[r2SCAN] MgSb₄O₈ (P1̄), on the lattice of MgBi4O8: hole mass (harmonic mean over directions) = 1.576 m_e, median energy of the optical transitions = 5.487 eV
[rev-vdW-DF2] TeAsI (P3m1) (remark: without LO-TO splitting): top optical phonon = 210 cm-1
[PET-OMat-S (machine-learned potential)] Hf3Ta2AlC2 (P3m1) (remark: doubtful: the cell is unstable against strain in DFT): shear modulus (Hill average) = 67.09 GPa, Young's modulus (Hill average) = 174.7 GPa, elastic constant C11 = 255.3 GPa, elastic constant C12 = 101.9 GPa, elastic constant C13 = 85.92 GPa, elastic constant C33 = 266.7 GPa
[HSE06+D3(BJ)] NaH₂I (P2₁/m): calculated smallest direct gap = 5.400 eV